Calculated properties

r2SCAN run on LuZnAl [No. 187] finished: density = 7.70 g/cm³, cohesive energy = 3.62 eV/atom, states at Fermi level = 0.24 per eV per atom
PBE run on Ti3Pd4Sb4 [No. 215] finished: density = 7.38 g/cm³, cohesive energy = 4.33 eV/atom
PBE run on CaSn2F6 [P42/m] finished: density = 2.56 g/cm³, energy above competing phases = 50 meV/atom, cohesive energy = 4.46 eV/atom
r2SCAN run on CaMnO4 [No. 88] finished: density = 3.61 g/cm³, energy above competing phases = 59 meV/atom, cohesive energy = 4.91 eV/atom, states at Fermi level = 0.40 per eV per atom
r2SCAN run on Mn3C [I-4], no spin finished: density = 8.36 g/cm³, cohesive energy = 4.00 eV/atom, states at Fermi level = 0.932 per eV per atom; vs experiment: Mn3C (Pnma): density = 7.53 g/cm³ (X-ray)
r2SCAN+rVV10 run on LiAg3S2 [No. 72] finished: density = 5.24 g/cm³, energy above competing phases = 17 meV/atom, cohesive energy = 3.32 eV/atom
r2SCAN run on Cu3O4 [Pnnm] finished: density = 5.38 g/cm³, energy above competing phases = 51 meV/atom, cohesive energy = 3.89 eV/atom, states at Fermi level = 0.20 per eV per atom
r2SCAN run on VMnAs2 [Pmc21] finished: density = 6.43 g/cm³, energy above competing phases = 37 meV/atom, cohesive energy = 3.93 eV/atom, states at Fermi level = 0.42 per eV per atom
r2SCAN run on MnCr2Se4 [No. 12] finished: density = 5.50 g/cm³, energy above competing phases = 27 meV/atom, cohesive energy = 3.77 eV/atom
r2SCAN+rVV10 run on thallium antimonide [No. 14] finished: density = 8.44 g/cm³, cohesive energy = 2.55 eV/atom, states at Fermi level = 0.15 per eV per atom
r2SCAN+rVV10 run on Ta2Te3 [C2/m], no spin finished: density = 9.34 g/cm³, cohesive energy = 5.26 eV/atom, states at Fermi level = 0.318 per eV per atom
r2SCAN run on Fe3Pt [Fm-3m] finished: density = 11.59 g/cm³, energy above competing phases = 26 meV/atom, cohesive energy = 5.10 eV/atom, states at Fermi level = 0.58 per eV per atom
r2SCAN run on Os3As4Te2 [No. 14] finished: density = 10.90 g/cm³, energy above competing phases = -32 meV/atom, cohesive energy = 4.76 eV/atom
PBE run on Nd2RuAl3 [No. 166] finished: density = 6.38 g/cm³, energy above competing phases = 33 meV/atom, states at Fermi level = 0.84 per eV per atom
r2SCAN run on LiEu2RhN2 [Pmmm] finished: density = 7.18 g/cm³, energy above competing phases = -10 meV/atom, cohesive energy = 4.30 eV/atom, states at Fermi level = 0.78 per eV per atom
r2SCAN run on titanium dioxide [No. 8] finished: density = 3.91 g/cm³, energy above competing phases = 104 meV/atom, cohesive energy = 6.68 eV/atom; vs experiment: TiO2 (phase not stated): cohesive energy = 458 kcal/mol (experimental atomization energy); TiO2 (rutile, P42/mnm): density = 4.25 g/cm³ (synthetic)
r2SCAN+U run on CoSn(BO3)2 [R-3] finished: density = 5.08 g/cm³, energy above competing phases = -5 meV/atom
r2SCAN+rVV10 run on RbAuO2 [No. 63] finished: density = 6.34 g/cm³, cohesive energy = 3.48 eV/atom; vs experiment: density = 6.2 g/cm³ (KCuO2 type, X-ray diffraction)
PBE run on Nb3Bi [No. 223] finished: density = 10.45 g/cm³, energy above competing phases = 17 meV/atom, cohesive energy = 5.86 eV/atom, states at Fermi level = 0.34 per eV per atom
r2SCAN run on Cr2VSe4 [No. 12] finished: density = 5.70 g/cm³, energy above competing phases = -21 meV/atom, cohesive energy = 4.03 eV/atom
PBE run on Sr2NiMoO6 [I4/m] finished: density = 5.72 g/cm³, energy above competing phases = 55 meV/atom, cohesive energy = 5.52 eV/atom
r2SCAN run on Sr3Mn2P4 [No. 12] finished: density = 3.83 g/cm³, cohesive energy = 3.81 eV/atom
r2SCAN run on WCoSi [No. 63] finished: density = 12.54 g/cm³, energy above competing phases = -35 meV/atom, states at Fermi level = 0.57 per eV per atom
r2SCAN+U run on BaCoIO6 [No. 149] finished: density = 5.39 g/cm³, energy above competing phases = -56 meV/atom
r2SCAN+U run on NiFeO(SO4) [C2/c] finished: density = 4.15 g/cm³, energy above competing phases = 75 meV/atom
r2SCAN+U+rVV10 run on vanadium(III) oxyfluoride [No. 31] finished: density = 4.37 g/cm³, energy above competing phases = -32 meV/atom; vs experiment: VOF (rutile, P42/mnm): density = 4.46 g/cm³ (directly observed density)
r2SCAN run on PtSiS [No. 4] finished: density = 8.51 g/cm³, energy above competing phases = 26 meV/atom, cohesive energy = 5.24 eV/atom
r2SCAN run on Cs2Ti2Si2O9 [No. 164] finished: density = 2.87 g/cm³, energy above competing phases = 81 meV/atom, cohesive energy = 5.97 eV/atom
r2SCAN run on UFeB2 [Pnma] finished: density = 11.73 g/cm³, energy above competing phases = 151 meV/atom, cohesive energy = 5.92 eV/atom, states at Fermi level = 0.79 per eV per atom
r2SCAN+U run on Cr5F12 [No. 21] finished: density = 3.44 g/cm³, energy above competing phases = 85 meV/atom
r2SCAN run on BaRhSbF [No. 129], spin polarization neglected finished: density = 6.88 g/cm³, cohesive energy = 4.80 eV/atom, states at Fermi level = 0.613 per eV per atom
r2SCAN run on LiCaAs [No. 62] finished: density = 3.30 g/cm³, energy above competing phases = -81 meV/atom, cohesive energy = 3.41 eV/atom